Computed values

Formula & Symmetry & System & Theory & Remark & Result \\
\hline
Ti2GaN & R3m & - & DFT-PBEsol & - & density of states within about 0.2 eV of the Fermi level 0.463 states/eV per atom; mean Fermi velocity 3.320 10⁵ m/s; shear modulus (Hill average) 116.9 GPa; Young's modulus (Hill average) 285.2 GPa; elastic constant C11 326.8 GPa; elastic constant C12 83.02 GPa \\
HfPt2Ge3 & Pm & - & MS-PBEl & - & density of states within about 0.2 eV of the Fermi level 0.553 states/eV per atom \\
Y4NiCu3 & P4/mmm & - & r2SCAN+rVV10 & - & density of states within about 0.2 eV of the Fermi level 0.664 states/eV per atom \\
AuAsS & Cm & - & DFT (LDA) & doubtful: it relaxed to a cell whose proportions differ from the given one's by over 8% & density of states within about 0.2 eV of the Fermi level 0.382 states/eV per atom \\
PrYO2 & R-3m & - & HISS & - & density of states within about 0.2 eV of the Fermi level 0.151 states/eV per atom; spin polarisation near the Fermi level -0.95 %; largest spin moment on one atom 1.919 μB \\
scandium dioxide & P-1 & +2% uniaxial strain parallel to [001] & DFT-HSE06 & - & density of states within about 0.2 eV of the Fermi level 0.119 states/eV per atom; energy relative to the unstrained cell 1.497 meV/atom; uniaxial stress, positive in tension 1.679 GPa \\
TaCoAl5 & P4/mmm & - & DFT-r2SCAN & - & density of states within about 0.2 eV of the Fermi level 0.441 states/eV per atom \\
SrEuPt2Ge6 & Amm2 & - & DFT-HSE06 & - & density of states within about 0.2 eV of the Fermi level 0.276 states/eV per atom; spin polarisation near the Fermi level -1.13 %; largest spin moment on one atom 6.960 μB \\
TiO & P-62m & +4.5% biaxial strain in the (0001) plane, other dimensions held & rSCAN & - & density of states within about 0.2 eV of the Fermi level 0.144 states/eV per atom; energy relative to the unstrained cell 63.75 meV/atom; mean in-plane stress, positive in tension 20.72 GPa \\
AgInSn & Cm & - & DFT-HSE06 & - & density of states within about 0.2 eV of the Fermi level 0.333 states/eV per atom; mean Fermi velocity 12.69 10⁵ m/s \\
HfZr2VN4 & Pmmm & - & BEEF-vdW & - & density of states within about 0.2 eV of the Fermi level 0.508 states/eV per atom; largest spin moment on one atom 0.000 μB \\
V3Se2 & I4/mmm & constrained to the V3Te2 lattice & HSEsol & - & density of states within about 0.2 eV of the Fermi level 0.413 states/eV per atom \\
Ta5Cu & Cmmm & - & r2SCAN+SOC & - & density of states within about 0.2 eV of the Fermi level 1.058 states/eV per atom \\
Al4N2PSb & Pm & +0.5% uniaxial strain parallel to [001] & DFT-r2SCAN & - & density of states within about 0.2 eV of the Fermi level 0.105 states/eV per atom; energy relative to the unstrained cell 0.155 meV/atom; uniaxial stress, positive in tension 0.656 GPa \\
Zr2MoMg & P4/mmm & - & DFT-HSE06 & - & density of states within about 0.2 eV of the Fermi level 0.709 states/eV per atom; mean Fermi velocity 3.862 10⁵ m/s \\
CuNiGaAl & P4mm & constrained to the PdNiGaAl lattice & DFT (LDA) & - & density of states within about 0.2 eV of the Fermi level 0.240 states/eV per atom; mean Fermi velocity 8.554 10⁵ m/s \\
Zr4V2C3 & P31m & - & DFT-HSE06 & - & density of states within about 0.2 eV of the Fermi level 0.756 states/eV per atom \\
CuGaGe & P4/nmm & - & r2SCAN+SOC & - & density of states within about 0.2 eV of the Fermi level 0.369 states/eV per atom \\
GaAl3N3As & P3m1 & - & DFT-HSE06 & - & density of states within about 0.2 eV of the Fermi level 0.107 states/eV per atom \\
Ti2MoAl & Fm-3m & - & optB88-vdW+SOC & - & density of states within about 0.2 eV of the Fermi level 0.715 states/eV per atom \\
VTaP2 & P-3m1 & - & r2SCAN+SOC & - & density of states within about 0.2 eV of the Fermi level 0.476 states/eV per atom; mean Fermi velocity 2.573 10⁵ m/s \\
Ba2PdLi & R3m & constrained to the Ba2NiLi lattice & TPSS & - & density of states within about 0.2 eV of the Fermi level 0.969 states/eV per atom; mean Fermi velocity 2.726 10⁵ m/s \\
CaLaNiCu & Amm2 & - & r2SCAN+SOC & - & density of states within about 0.2 eV of the Fermi level 0.726 states/eV per atom; mean Fermi velocity 3.504 10⁵ m/s \\
NiCuTe & F-43m & -3% isotropic strain within the (001) plane & DFT-r2SCAN & - & density of states within about 0.2 eV of the Fermi level 0.497 states/eV per atom; mean Fermi velocity 5.904 10⁵ m/s; energy relative to the unstrained cell 7.756 meV/atom; mean in-plane stress, positive in tension -2.096 GPa \\